{"formula": "V_N–Cl complex near the SiO2/GaN(1-100) interface", "case": "within GaN, 0.5 Å from interface no. 1", "xc": "HSE06 hybrid DFT", "remark": "one site in one model; the defect moves or rebonds away from this site; includes a wider rearrangement of the stack; not checked against measurements", "passivation reaction energy (negative if exothermic) exchanging atoms with Cl2 molecules (Fermi level at mid-gap of GaN) [eV]": -1.51, "passivation reaction energy (negative if exothermic) from HCl, releasing 1/2 H2 (Fermi level at mid-gap of GaN) [eV]": -0.53}
{"formula": "dangling bond on a Si atom back-bonded to three Si atoms, with Cl added, near the interface between Al2O3 and Si(001)", "case": "0.6 Å deep in Si, interface 2, bottom Si(001)/Al2O3 interface", "xc": "r2SCAN meta-GGA", "remark": "one site in one model; the site was built around H, so may be tight; a lower structure may be missing; not checked against measurements", "passivation reaction energy (negative if exothermic) exchanging atoms with Cl2 molecules (Fermi level at mid-gap of Si) [eV]": -2.91, "passivation reaction energy (negative if exothermic) from HCl, releasing 1/2 H2 (Fermi level at mid-gap of Si) [eV]": -1.94}